Calculated properties

Within r²SCAN+rVV10, the (010) surface plane of TeClF5 (P1) is found to have a surface energy of 0.10 J/m².
Within DFT (r2SCAN), the (0001) surface plane of zinc sulfide Zn19S18 (P3m1) is found to have a surface energy of 0.63 J/m².
The (011) surface plane of tin germanide SnGe2 (Imma) was studied in DFT (r2SCAN), where its surface energy equals 0.84 J/m².
The (111) surface of Cs3Zn3As2P (Cmcm) was studied in DFT (r2SCAN), where its surface energy equals 0.33 J/m².
The (110) surface plane of monoclinic AlNbO4 was studied in DFT (r2SCAN), where its surface energy equals 0.98 J/m².
The (010) surface plane of CsCdZn3Ga3Al2Te3Se9 (P1) was studied in r²SCAN+rVV10, where its surface energy equals 0.49 J/m².
Within DFT (r2SCAN), the (211) surface plane of Nb9O21(PO4) (I-4) (remark: may be polar) is found to have a surface energy of 1.08 J/m².
Within DFT (r2SCAN), the (10-11) surface plane of chromium boride CrB2 (R-3m) is found to have a surface energy of 2.66 J/m².